Crystal  Symmetry  System  Theory  Remark  Result
gas-phase reaction CoCp2 + Si(NH2)4 → Co(NH2)Cp + Si(NH2)3(cyclo[CHCHCHCHCH])  -  second reactant: a molecular model of an amino group; surface modeled: silicon nitride  ωB97M-V//ωB97X-D3(BJ)  another of the model's groups binds in the highest saddle, which may lie too low  tunneling correction κ (Eckart) for the highest-energy TS, quartet path, 100 °C 1; tunneling correction κ (Eckart) for the highest-energy TS, quartet path, 200 °C 1; tunneling correction κ (Eckart) for the highest-energy TS, quartet path, 300 °C 1; tunneling correction κ (Eckart) for the highest-energy TS, quartet path, 400 °C 1
S diffusion in fcc Ir (bulk)  -  -  RPBE  the same calculation in r2SCAN missed its lab check  energy of substitutional S relative to the lowest-energy S configuration there 0.00 eV; E(S_Ir + V_Ir pair) − E(most stable S state there) 0.80 eV
bare Ge(100) in the p(2×2) buckled-dimer reconstruction  -  C atom (bonded to H and 2 C; one of 2 alike) of intact adsorbed thiophene, adsorbed at a surface density of 0.78 × 10¹⁴ per cm²  r2SCAN on r2SCAN+rVV10 geometries  -  C Bader charge (ground state) -0.05 e
a shorted capacitor of polar (Pca21) ZrO2 (111) between Ru(0001) electrodes  -  6 cation planes thick, hcp Ru strained to fit the film, abrupt single-domain model, polarization counted from cubic fluorite, with 1/2 F added for each outermost cation at its top interface, at the bottom electrode  TASK on r2SCAN+rVV10 geometries  the same calculation in r2SCAN+rVV10 missed its lab check; rough, as the potential in the film isn't linear; includes any change in the interface's bonding  electron barrier change ΔΦn upon polarization switching (away from the electrode minus toward it) -0.17 eV
bare Ta(110) slab  -  reacted SiMe2(NMe2)2 (split into C4H12NSi (on Ta), C2H5N (on Ta) and H (on Ta)), adsorbed at a surface density of 0.81 × 10¹⁴ per cm²  r2SCAN on r2SCAN+rVV10 geometries  other products may be lower  WF after adsorption 3.45 eV
BP (F-43m) with Be on 3.12% of the B sites (1.3×10²¹ cm⁻³)  -  periodic array of neutral dopants, at the undoped r2SCAN lattice, no spin-orbit coupling  HSE06 on r2SCAN geometries  not checked against measurements  Fermi-surface band velocity as a fraction of the undoped band's, corrected for folding by the dopant superlattice 0.99; spectral weight of the band crossing EF after unfolding 90 %; Be contribution to the band at the Fermi level 3.6 %; contribution of the replaced host atom to the band at the Fermi surface before doping 1.4 %
amorphous gallium-zinc oxide (1:5 Ga:Zn)  -  Zn atom (bonded to 3 O; to 4 O without the defect; 2.68 Å from the defect) at an O vacancy holding two H (charge +2; as one H on metal and a hydroxyl; the missing O was bonded to 4 Zn; nearest metals Zn at 1.9 Å, Zn at 2.0 Å, Zn at 2.4 Å, Zn at 2.7 Å and Zn at 3.5 Å)  LAK on r2SCAN geometries  such values missed their lab check; a learned potential made the glass  ⁶⁷Zn NMR quadrupolar coupling parameter C_Q 50.7 MHz
Si vacancy near the interface of pseudomorphic Ge on Si(001)  -  2.1 Å into the Si from interface 1, at a site bonded to 4 Si, Fermi level at the VBM of Ge, against Si  HISS  one site in one model; a nearby site is lower; a lower state of another sort isn't counted; not checked against measurements  formation energy (q = 0) 4.71 eV
the reaction SiH2Cl2* → SiH2Cl* + Cl* on Si-terminated CoSi2(111) precovered with 2.7 Me-amd per nm²  -  1.49 nm² cell, Me-amd: N,N'-dimethylacetamidinate  harmonic transition-state theory on r2SCAN+rVV10//rev-vdW-DF2  the same calculation in rev-vdW-DF2 missed its lab check on clean surfaces' barriers; the layer has a lower arrangement that the search missed; the barrier may be too low, as DFT didn't follow the whole path  base-10 logarithm of the forward reaction rate constant in s⁻¹ at 200 °C 10.1; base-10 logarithm of the forward reaction rate constant in s⁻¹ at 300 °C 10.4; base-10 logarithm of the forward reaction rate constant in s⁻¹ at 400 °C 10.7
monoclinic IGZO  P2/m  Vac_{Zn}-Mg_{Zn} complex, cation-ordered cell, M = 1 μB at charge +1, M = 0 μB at charge 0  HISS  one charge is never the lowest (negative U); such barriers missed their lab check, and real ones can be far lower  classical activation energy for electron capture at charge +1, from the CC diagram 0.03 eV; Marcus activation energy for electron capture by the defect in charge state +1 0.05 eV; hole capture barrier from Marcus theory (initial charge state 0) 0.00 eV
near-interfacial V_O (F added) in Si4O5N2/Si(001)  -  depth in a-Si4O5N2 = 4.7 Å, relative to interface 1  HISS  one site in one model; shallow levels aren't counted; its depth differs with its charge  q(EF = E_VBM), Si 1 e; equilibrium defect charge for the Fermi level at EC of Si 0.00 e
monoclinic HfO2  P21/c  La on Hf's site next to Y on Hf's site, charge -1, spin 1/2, about C1 symmetry  DD-PBE0 on HSE06 geometries  this charge is never the stable one  sum of Hf atomic spin populations -0.01 electrons; sum of La atomic spin populations 0.03 electrons; sum of O atomic spin populations 0.99 electrons; sum of Y atomic spin populations -0.01 electrons
interstitial O near the interface of SiO2 on GaN(1-100)  -  0.5 Å into the amorphous SiO2 from interface 1, bonded to 2 Si at charge 0, bonded to 2 Si at charge -2  TASK  one site in one model; the defect moves or rebonds away from this site; not converged with the cell's size; the same calculation in HSE06 missed its lab check  effective correlation energy U_eff at charge state -1 -0.67 eV
uncoated wurtzite-phase ZnO (10-10)  -  ordered monolayer of the phosphonic acid C11H25O3P (R-PO(OH)2 → RPO3H* + H*, R = undecyl, H* on a surface anion), areal density 2.39 nm⁻², 2-molecule supercell  BEEF-vdW on rev-vdW-DF2 geometries  this kind of calculation missed its lab check; such changes were mostly too negative; protons moved, so the layer isn't quite the equation's product  work function change upon coating (vacuum level shift, no band bending) -0.03 eV
Hf0.75Zr0.25O2:Ca (Pca2₁, 6.25% cation-site substitution, 3.12% of O sites vacant for charge balance)  -  zero pressure, one Hf23Zr7Ca2O62 SQS  r2SCAN meta-GGA  not checked against measurements  BH 206 GPa; polycrystalline shear modulus in the Hill approximation 100 GPa
Si3H8 adsorbed on Si-terminated C54-TiSi2(111) precovered with 3.7 N(CH3)2 per nm²  -  1.36 nm² cell  rev-vdW-DF2  an adsorbed state may be short-lived; it may split as it lands  max. Si-H bond length (adsorbate) 1.50 Å; internal Si-Si bond length of the adsorbate 2.35 Å